Within HSE06 ΔSCF on r2SCAN+rVV10 geometries, a surface Ga atom (bonded to 3 N, and to Cl of the adsorbate; level with the adsorbate-free surface's top heavy atom) beside reacted HCl (split into Cl (on Ga) and H (on N)) on clean (10-10) surface of GaN (1.01 nm⁻² coverage) (remark: its lab check passed, but had no case like this; its calibration, in a metal, may not carry over; other products may be lower) is found to have a Ga 2p3/2 binding energy (referenced to the vacuum level of the adsorbate-free surface, calibrated to one measured line) of 1122.13 eV.

A surface Ga atom (bonded to 3 O, and to Cl of the adsorbate; 0.1 Å below the adsorbate-free surface's top heavy atom; Ga-O 1.81 to 1.87 Å, Ga-adsorbate Cl 2.31 Å) beside reacted SiMe3Cl (split into C3H9Si (on O) and Cl (on Ga)) on clean β-Ga2O3(010) slab (0.73 nm⁻² coverage) was studied in HSE06 ΔSCF on r2SCAN+rVV10 geometries (remark: its lab check passed, but had no case like this; the surface is metastable, as it has a lower form; its calibration, in a metal, may not carry over; other products may be lower), where its Ga 2p3/2 binding energy (referenced to the vacuum level of the adsorbate-free surface, calibrated to one measured line) equals 1124.10 eV.

A surface Ga atom (bonded to 2 As, and to O of the adsorbate; 0.5 Å below the adsorbate-free surface's top heavy atom) beside reacted H2O2 (split into H2O (on Ga) and O (on As and Ga)) on clean (110) surface of GaAs (0.74 nm⁻² coverage) was studied in HSE06 ΔSCF on r2SCAN+rVV10 geometries (remark: its lab check passed, but had no case like this; its calibration, in a metal, may not carry over; other products may be lower), where its Ga 2p3/2 binding energy (referenced to the vacuum level of the adsorbate-free surface, calibrated to one measured line) equals 1122.36 eV.